| Formula | Space group | System | Functional | Remark | Result |
|---|---|---|---|---|---|
| BaSrMgMoO6 | F-43m | - | HSE06 | - | bulk elastic modulus 137 GPa |
| Ga2Se2Te | I41md | +4.5% biaxial strain parallel to (100) | PBEsol | doubtful | static relative permittivity 9.8 |
| In3BN3P | P3m1 | - | r²SCAN | - | lowest zone-centre optic mode frequency (negative when imaginary) 59.41 cm^-1 |
| hexagonal-diamond germanium | - | +1.6% biaxial strain parallel to (0001) | Tersoff (force field) | - | strain energy 6.442 meV atom⁻¹; mean biaxial stress (tension positive) 2.774 GPa |
| Ti-Fe-Ni-Al compound TiFeNiAl | F-43m | +4.5% biaxial strain parallel to (001) | PBEsol | - | net spin moment 0.00 μB/atom |
| Ca3S2Se | P-3m1 | - | PET-OMat-S (machine-learned potential) | - | bulk elastic modulus 54 GPa |
| Co-Ni-Cu compound CoNiCu4 | P2/m | - | HISS | doubtful: the cell isn't fully relaxed | average volume per atom 12.1 Å³/atom |
| WSi5C6 | P3m1 | - | PET-OMAD-S (machine-learned potential) | - | elastic stiffness coefficient c44 83.29 GPa; isotropic Poisson ratio (VRH) 0.266; longitudinal sound velocity vl (polycrystalline) 8.612 km s⁻¹; transverse wave speed cT in a polycrystalline solid 4.862 km s⁻¹; Debye temperature derived from elastic moduli 729.9 K |